Calculated properties

PbAl2HfO6 in P4/mmm by SCAN → energy of formation -2.82 eV/atom
RuAsN in #31 by PET-OMat-S (machine-learned potential) → energy of formation 0.12 eV/atom
MnFe2Ni3 in P4/mmm by WC (remark: doubtful: it includes the strain energy of another functional's geometry) → energy of formation 0.00 eV/atom
Sn₂SeTe₃ in #156 by rVV10 → energy of formation -0.07 eV/atom
AuAlO₂ in #166, relaxed from C2/m by r²SCAN (remark: doubtful: it includes the strain energy of another functional's geometry) → energy of formation -2.13 eV/atom
TaHfW₂N₄ in #8 by LDA → energy of formation -1.49 eV/atom
InAlNSb in P3m1 by revTPSS (remark: doubtful: it includes the strain energy of another functional's geometry) → energy of formation 0.05 eV/atom
BaMgOSe in #6 by GGA-PBE → energy of formation -2.00 eV/atom
CsTlVF₆ in #74 by PBE+U → energy of formation -2.86 eV/atom
ZrTiSi₂ in #26 by GGA-PBEsol (remark: doubtful: it includes the strain energy of another functional's geometry) → energy of formation -0.91 eV/atom
Hf4ZrC4N in R3m by GGA-PBE → energy of formation -1.19 eV/atom
In₃GaAs₂Sb₂ in #115 by WC (remark: doubtful: it includes the strain energy of another functional's geometry) → energy of formation -0.13 eV/atom